Calculated properties

Task: estimate the HSE06-D3(BJ)//r²SCAN+rVV10 result for the reaction Hf(hfac)* + 3 F* → Hf vacancy + HfF3(hfac)(g) at a top Hf atom (originally bonded to 6 F; already out on the surface, 6.3 Å from its lattice site) on fluorinated monoclinic HfO2(-111), with 18.3 F per nm² (in a rebuilt form of the surface, 1.31 nm² cell) (remark: not checked against measurements; the surface has many rebuilt forms, and lower ones may exist; the surface is metastable, as it has a lower form).
Answer: desorption energy of the etch product 2.67 eV

Q: What does ωB97M-V//r²SCAN+rVV10 give for the reaction Sc(CF3COO)2* + F* → Sc vacancy + ScF(CF3COO)2(g) at a top Sc atom (originally bonded to 5 F) on 5-fold site on the ScF₃(100) surface (periodic surface cell, 1.62 nm² in area) (remark: not checked against measurements; a state may be metastable; includes a rearrangement of the surface; the vacancy's form may be peculiar to r2SCAN+rVV10)?
A: The desorption energy of the etch product is 6.02 eV.